DFT results

| Crystal | Symmetry | Case | Theory | Remark | Result |
|---|---|---|---|---|---|
| VP$_{4}$ (vanadium tetraphosphide) | C2/c | Cl interstitial | r2SCAN | with the framework broken | single-atom chlorine binding energy in the host -2.43 eV |
| Fe$_{7}$Ni$_{5}$ | Cmmm | Cl interstitial | r2SCAN | - | single-atom chlorine binding energy in the host -3.65 eV; ΔV$_{rel}$(Cl_i) 21.8 Å^3; change in total magnetic moment of the cell on adding one Cl atom 0.12 Bohr magnetons |
| InSnSb | P3m1 | interstitial Cl | r2SCAN+rVV10 | sensitive to the k-mesh, with the framework broken | single-atom chlorine binding energy in the host 0.65 eV |
| Y$_{2}$HfN$_{3}$ | Immm | Cl interstitial | r2SCAN | with one N atom pushed out of its site, sensitive to the k-mesh, with the framework broken | single-atom chlorine binding energy in the host -4.47 eV |
| ScTaN$_{2}$ | P6$_{3}$/mmc | Cl interstitial | r2SCAN | with one N atom pushed out of its site, with the framework broken | single-atom chlorine binding energy in the host -8.55 eV |
| Hf$_{2}$TaC$_{2}$ | C2/c | Cl interstitial | r2SCAN | - | single-atom chlorine binding energy in the host 0.33 eV; ΔV$_{rel}$(Cl_i) 11.3 Å^3; change in total magnetic moment of the cell on adding one Cl atom 0.00 Bohr magnetons |
| HgCd$_{5}$O$_{6}$ | C2/m | Cl interstitial | r2SCAN | with the framework broken | single-atom chlorine binding energy in the host -2.89 eV |
| Hf$_{3}$BN$_{2}$ | Immm | Cl interstitial | r2SCAN | with one N atom pushed out of its site, with the framework broken | single-atom chlorine binding energy in the host -4.22 eV |
| MoPt3Si4 | Pnma | interstitial Cl | r2SCAN | with the framework broken | single-atom chlorine binding energy in the host -5.06 eV |
| gamma-Nb4N3 | I4/mmm | interstitial Cl | r2SCAN | - | single-atom chlorine binding energy in the host -2.46 eV; ΔV$_{rel}$(Cl_i) 14.8 Å^3; change in total magnetic moment of the cell on adding one Cl atom 0.00 Bohr magnetons |
| Sc$_{3}$Sb$_{2}$Te | Immm | Cl interstitial | r2SCAN+rVV10 | - | single-atom chlorine binding energy in the host -0.73 eV; ΔV$_{rel}$(Cl_i) 31.5 Å^3; change in total magnetic moment of the cell on adding one Cl atom 0.00 Bohr magnetons |
| Hf$_{3}$ZnN | Cmcm | Cl interstitial | r2SCAN | - | single-atom chlorine binding energy in the host -1.53 eV; ΔV$_{rel}$(Cl_i) 19.1 Å^3; change in total magnetic moment of the cell on adding one Cl atom 0.00 Bohr magnetons |
| Ta$_{4}$Nb$_{2}$C$_{5}$ | C2/m | Cl interstitial | r2SCAN | - | single-atom chlorine binding energy in the host -2.55 eV; ΔV$_{rel}$(Cl_i) 15.0 Å^3; change in total magnetic moment of the cell on adding one Cl atom 0.00 Bohr magnetons |
| Zr$_{3}$Ge | P4$_{2}$/n | Cl interstitial | r2SCAN | - | single-atom chlorine binding energy in the host 1.27 eV; ΔV$_{rel}$(Cl_i) 15.3 Å^3; change in total magnetic moment of the cell on adding one Cl atom 0.25 Bohr magnetons |
| Sc$_{2}$Rh$_{6}$P | Fm-3m | Cl interstitial | r2SCAN | - | single-atom chlorine binding energy in the host -2.41 eV; ΔV$_{rel}$(Cl_i) 18.3 Å^3; change in total magnetic moment of the cell on adding one Cl atom 0.00 Bohr magnetons |
| Ca$_{2}$Nd$_{2}$FeNb$_{3}$O$_{14}$ | P2/c | Cl interstitial | r2SCAN+U | with the framework broken | single-atom chlorine binding energy in the host -3.29 eV |
| TaW$_{7}$ | Im-3m | Cl interstitial | r2SCAN | sensitive to the k-mesh | single-atom chlorine binding energy in the host -7.47 eV |
| BaPtSi$_{2}$ | Pmmn | Cl interstitial | r2SCAN | - | single-atom chlorine binding energy in the host 0.51 eV; ΔV$_{rel}$(Cl_i) 26.6 Å^3; change in total magnetic moment of the cell on adding one Cl atom 0.00 Bohr magnetons |
| 6H-Ba$_{4}$Ta$_{2}$O$_{9}$ | P6$_{3}$/m | Cl interstitial | r2SCAN | - | single-atom chlorine binding energy in the host -0.32 eV; ΔV$_{rel}$(Cl_i) 16.8 Å^3; change in total magnetic moment of the cell on adding one Cl atom 1 Bohr magnetons |
| SrLaNi8B2 | P6/mmm | chlorine in an interstitial position | r2SCAN | - | single-atom chlorine binding energy in the host -1.23 eV; ΔV$_{rel}$(Cl_i) 22.7 Å^3; change in total magnetic moment of the cell on adding one Cl atom 0.00 Bohr magnetons |
| Sc$_{4}$HfN$_{4}$ | R-3m | Cl interstitial | r2SCAN | - | single-atom chlorine binding energy in the host 2.57 eV; ΔV$_{rel}$(Cl_i) 10.6 Å^3; change in total magnetic moment of the cell on adding one Cl atom 0.00 Bohr magnetons |
| Zr$_{6}$C$_{3}$O$_{2}$ | C2/m | Cl interstitial | r2SCAN | - | single-atom chlorine binding energy in the host 0.26 eV; ΔV$_{rel}$(Cl_i) 13.7 Å^3; change in total magnetic moment of the cell on adding one Cl atom 0.00 Bohr magnetons |
| V$_{4}$C | I4$_{1}$/amd | Cl interstitial | r2SCAN | - | single-atom chlorine binding energy in the host -2.06 eV; ΔV$_{rel}$(Cl_i) 10.8 Å^3; change in total magnetic moment of the cell on adding one Cl atom 0.00 Bohr magnetons |
| NbV$_{2}$C$_{2}$ | R-3m | Cl interstitial | r2SCAN | with one C atom pushed out of its site, with the framework broken | single-atom chlorine binding energy in the host -3.22 eV |